We ran PBEsol on the Ni-Al compound NiAl (Pm-3m) (tensile axis ∥ [110], all other σ_ij = 0) (remark: past the first instability in r2SCAN) and found that its true tensile stress (at 10% tensile strain) is 18.6 GPa, its true tensile stress (at 12.5% tensile strain) is 21.6 GPa, its true tensile stress (at 15% tensile strain) is 23.8 GPa, its true tensile stress (at 17.5% tensile strain) is 25.4 GPa, its true tensile stress (at 20% tensile strain) is 26.0 GPa and its true tensile stress (at 22.5% tensile strain) is 26.0 GPa.
We ran PBEsol on the gallium arsenide GaAs (F-43m) (tensile axis ∥ [111], all other σ_ij = 0) and found that its true tensile stress (at 15% tensile strain) is 12.8 GPa, its true tensile stress (at 16% tensile strain) is 12.9 GPa, its true tensile stress (at 17.5% tensile strain) is 12.7 GPa and its true tensile stress (at 20% tensile strain) is 11.7 GPa.
We ran RPBE on a periodically ordered alloy containing 1 B_Si per 16 Si lattice sites in Si (Fd-3m) (electrically neutral F-43m cell of Si15B, tensile test along [111], fully relaxed apart from the imposed strain) and found that its true tensile stress (at 1% tensile strain) is 1.51 GPa, its true tensile stress (at 2.5% tensile strain) is 3.75 GPa, its true tensile stress (at 5% tensile strain) is 7.50 GPa, its true tensile stress (at 7.5% tensile strain) is 11.0 GPa, its true tensile stress (at 10% tensile strain) is 14.2 GPa and its true tensile stress (at 12.5% tensile strain) is 16.7 GPa.
We ran r2SCAN on a periodically ordered alloy containing 1 Zn_Al per 8 Al lattice sites in aluminum nitride AlN (P6_3mc) (B4 parent lattice, cell formula Al7ZnN8, cell symmetry P3m1, total charge 0, tensile axis [0001], uniaxial stress conditions) and found that its true tensile stress (at 15% tensile strain) is 40.6 GPa, its true tensile stress (at 15.6% tensile strain) is 40.6 GPa and its true tensile stress (at 15.9% tensile strain) is 39.5 GPa.